Simulation summary

Task: estimate the DFT (r2SCAN) result for an O atom (bonded to 2 In and 1 Ga; 3.17 Å from the defect) at interstitial H (charge +1; as a hydroxyl; nearest metals Zn at 2.5 Å, Ga at 2.5 Å, In at 2.6 Å, In at 3.4 Å and In at 3.4 Å) in amorphous InGaZnO4 (remark: not checked against measurements; a learned potential made the glass; without the cell's charged background, about 0.2 eV higher per unit of positive charge; with the core hole its sign may differ).
Answer: initial-state chemical shift of the O 1s binding energy from its mean in the defect-free film -0.30 eV and ΔE_B(O 1s, initial state) with respect to the same site in the defect-free cell 0.04 eV

Task: estimate the PBEsol ΔSCF on r²SCAN+rVV10 geometries result for a surface Si atom (bonded to 4 O, and to N of the adsorbate; 1.5 Å below the adsorbate-free surface's top heavy atom) beside intact adsorbed trisilylamine on dried amorphous SiO2, with strained, exposed Si and 1.4 free OH per nm² (coverage 0.69 per nm²) (remark: its lab check passed, but had no case like this; one small patch, and a learned potential made the glass; the surface is metastable, as it has a lower form; at best metastable, as a reacted form is lower).
Answer: Si 2p3/2 binding energy (referenced to the vacuum level of the adsorbate-free surface, calibrated to one measured line) 108.99 eV and binding energy offset of the silicon 2p3/2 photoemission peak from the substrate's own peak 0.42 eV